* amorphous form of Ga₂O₃, O atom (bonded to 3 Ga; 3.46 Å from the defect) at an O vacancy (charge +2; the missing O was bonded to 2 Ga; nearest metals Ga at 2.4 Å, Ga at 2.7 Å, Ga at 3.0 Å, Ga at 3.3 Å and Ga at 3.5 Å): DFT (r2SCAN) (remark: not checked against measurements; a learned potential made the glass; without the cell's charged background, about 0.2 eV higher per unit of positive charge; with the core hole its sign may differ) initial-state ΔBE(O 1s) vs. the O mean in the defect-free film -0.41 eV, initial-state contribution to the O 1s binding energy shift, referenced to the same atom with no defect present 0.17 eV